Q: What does MACE-MPA-0 (machine-learned potential) give for Nb6MoMn (space group Fmmm)?
A: The V/N is 17.0 Å³ per atom.

Task: estimate the GGA-PBEsol result for Sn4Ru6Pd (space group P3m1) (at 6 GPa).
Answer: V/N 16.0 Å³ per atom

Task: estimate the MACE-MPA-0 (machine-learned potential) result for Hf4Co (space group Ibam).
Answer: V/N 19.8 Å³ per atom

Task: estimate the PET-OMat-S (machine-learned potential) result for Pb2Nb3Ti3 (space group R32).
Answer: V/N 19.1 Å³ per atom

Task: estimate the r²SCAN+rVV10 result for Fe7Co (space group Fm-3m).
Answer: V/N 11.8 Å³ per atom

Q: What does r²SCAN+D3(BJ) give for Ti2ZrHfTe8 (space group P2/m) (-0.75% uniaxial strain along [100])?
A: The V/N is 28.6 Å³ per atom.

Q: What does GGA-PBEsol give for PbAgNaSe2 (space group P2/c)?
A: The V/N is 26.6 Å³ per atom.

Task: estimate the rev-vdW-DF2 result for ReSSe (space group P3m1).
Answer: V/N 18.7 Å³ per atom